We ran ωB97M-V without VV10//ωB97X-D3(BJ) on gaseous Al(iPr)3 (name: triisopropylaluminium) (remark: not checked against measurements) and found that its static isotropic electronic polarizability α_iso is 20.7 Å^3. We ran ωB97M-V without VV10//ωB97X-D3(BJ) on gaseous [AlBr3]2 (name: aluminium tribromide dimer) (remark: not checked against measurements) and found that its static isotropic electronic polarizability α_iso is 25.1 Å^3.